First-principles data

Compound; System; Theory; Remark; Result
α-cristobalite SiO2(101) with 4.9 single silanols per nm²; "surface O atom (bonded to H and Si, and to Al of the adsorbate; donating an H bond to O; 0.1 Å below the adsorbate-free surface's top heavy atom) beside the adsorbed product of the step O-SiMe3* + AlMe3 → O-AlMe2* + SiMe4 (earlier: SiMe3(NMe2) binds at O-H and loses NMe2 as HNMe2), coverage 0.61 per nm²"; PBEsol ΔSCF on r2SCAN+rVV10 geometries; "its lab check passed, but had no case like this; the product may have lower forms"; "O 1s XPS peak position on a binding-energy scale zeroed at the adsorbate-free surface's vacuum level and calibrated with one measured line 539.65 eV; binding energy offset of the oxygen 1s photoemission peak from the substrate's own peak 1.71 eV"
amorphous Al2O3 with 7.2 OH per nm²; "surface O atom (bonded to H and Al; level with the surface's top heavy atom; one of 2 alike)"; HSE06 ΔSCF on r2SCAN+rVV10 geometries; "one small patch, and a learned potential made the glass; the surface is metastable, as it has a lower form"; "vacuum-referenced O 1s core-level binding energy calibrated against one experimental peak 536.29 eV; binding energy offset of the oxygen 1s photoemission peak from the substrate's own peak 0.30 eV"